DFT-PBE run on In3AlGaN2Sb3 (Cm) finished: volume = 23.9 Å³/atom